Pd atom dissolved interstitially in amorphous Si<sub>3</sub>N<sub>4</sub>, 0 charge state, average over supercells
functional: r²SCAN
remark: a learned potential made the glass; the guest binds to a flaw of the glass in some cells
Bader charge of Pd at the start of migration: -0.15 e
total spin moment at the initial state (IS) of the hop: 0.0 μB
nearest-neighbor distance of Pd in the initial state of migration: 2.12 angstrom
lattice strain energy of the amorphous network before the migration jump: 1.87 eV

interstitial O in amorphous Ga-Zn oxide (Ga:Zn = 1:2), at a site where it rests at charge 0 as a peroxide ion, with O bonded to Ga at 1.94 Å, Ga at 1.94 Å, and O bonded to Zn at 2.05 Å, Zn at 2.06 Å
functional: HSE06 (relaxed in HSE06)
remark: a learned potential made the glass; not checked against measurements, and a related check on crystals missed; one site in one model; a lower form exists; includes a lasting rearrangement of the glass
effective correlation energy U: -0.15 eV

polar orthorhombic (Pca21) HfO2 with Sr on 6.25% of the cation sites and compensating vacancies on 3.12% of the O sites, clamped to the polar phase's (111) plane at -2% biaxial strain, in its own lowest orientation, one quasi-random Hf30Sr2O62 cell
functional: r2SCAN+rVV10
remark: not checked against measurements
shortest pseudocubic lattice parameter: 4.992 angstrom
intermediate pseudo-cubic cell parameter: 5.071 angstrom
length of the longest pseudocubic cell edge: 5.220 angstrom

missing Si atom close to the HfO<sub>2</sub>/Si(001) heterointerface, in Si, d = 1.7 Å from interface 1 (top Si(001) face/HfO<sub>2</sub>), site CN = 4 (Si)
functional: TASK
remark: one site in one model; the defect moves or rebonds away from this site; includes a wider rearrangement of the stack; the carrier is trapped on other atoms nearby; not converged with the cell's size; the same calculation in HSE06 missed its lab check
effective electron correlation energy, U_eff, of the defect in charge state -1: -0.77 eV

amorphous InGaZnO<sub>4</sub> with 6.9 OH/nm², band of the bend of OH bonded to Ga and In (the 3rd highest in wavenumber of 4 such; one mode per cell) at the reacting site before the step O-SiH2(NEt2)* + H2O → O-SiH2(OH)* + HNEt2 (earlier: SiH2(NEt2)2 binds at O-H and loses NEt2 as HNEt2), 1.2 nm² per periodic cell
functional: GGA-PBEsol
remark: such values missed their lab check in r2SCAN+rVV10; one small patch, and a learned potential made the glass
harmonic vibrational frequency: 795 cm⁻¹

aqueous-phase OH⁻ attack cleaving the B–O linkage of a B(OH)<sub>2</sub>-OSi(OH)<sub>3</sub> cluster representing borosilicate glass, associative attack at 1 molar etchant, with 2 more water molecules included explicitly
functional: ωB97M-V/C-PCM//B3LYP-D4
remark: this method missed its lab check; in ωB97M-V/SMD it lies below a neighboring minimum, so is no barrier from that side
ΔG(TS2, 2 H transfers) vs. separated reactants at 25 °C: 2.8 kJ mol⁻¹

SiCl<sub>4</sub>* on Co/Si-terminated CoSi(100) bearing 0.6 pre-adsorbed 1,4-diisopropyl-1,4-diazabutadiene (iPr-dad) molecules per nm², 1.56 nm² cell, iPr-dad: 1,4-diisopropyl-1,4-diazabutadiene
functional: rev-vdW-DF2
remark: this method missed its lab check on clean surfaces; the clean surface's cell may differ in width
weakening of adsorption relative to the clean surface (positive if weaker): -0.06 eV

wurtzite BeO with Zn on 8.33% of the cation sites, stress-free, one quasi-random Be44Zn4O48 cell, lowest unconstrained path found for polarization reversal in 48 formula units
functional: GGA-PBEsol
remark: not checked against measurements
activation barrier for ferroelectric switching: 52.3 meV per formula unit